First-principles data

Formula	System	Method	Remark	Result
(101) face of α-cristobalite SiO2 carrying 4.9 NH2 per nm²	etch step (*O)2SiF2 + HF(g) → (*O)SiF3 + *OH (HF breaking the Si-O back bond, with a neighbouring group of the surface as the proton's relay; once the site has reacted with 1 HF), cell area 1.63 nm²	HSE06-D3(BJ)//r2SCAN+rVV10 with a CCSD(T) cluster correction	not checked against measurements; the surface is metastable, as it has a lower form	adsorption energy before reaction (negative if bound) -0.53 eV; reaction energy (from the separated reactants to the product) -0.42 eV
Ge(110) surface with H termination	reaction GeH3SiH3(g) + H* → GeH3* + SiH4(g) (exchange with a surface group; the molecule's Ge atom gives one of its own H atoms to the leaving group, and takes the surface's) at a surface Ge atom, 1.36 nm² supercell	r2SCAN+rVV10	not checked against measurements	adsorption energy before reaction (negative if bound) -0.24 eV; reaction energy (from the separated reactants to the separated products) -0.36 eV; reaction energy (from the separated reactants to the adsorbed products, before desorption) -0.50 eV; desorption energy of the gaseous product 0.14 eV
hydroxylated monoclinic HfO2 (-111) with terminal OH, bridging OH and H2O densities of 2.3, 2.3 and 2.3 nm⁻² respectively	reaction O-H* + Zr(NMe2)4 → O-Zr(NMe2)3* + HNMe2 (first ligand exchange), 1.31 nm² supercell	rev-vdW-DF2//r2SCAN+rVV10	not checked against measurements; other bonds change too	adsorption energy before reaction (negative if bound) -1.13 eV; reaction energy (from the separated reactants to the separated products) -1.48 eV; reaction energy (from the separated reactants to the adsorbed products, before desorption) -1.32 eV